Simulation summary

Calculations on ordered TiSe$_{1.5}$Te$_{0.5}$ (P$\bar{6}$m2, #187) with r2SCAN+rVV10 yield an a of 3.551 Å, a unit-cell parameter c of 26.03 Å, a crystal density of 5.379 g/cm3 and an avg. NN distance r$_{NN}$ of 2.629 Å.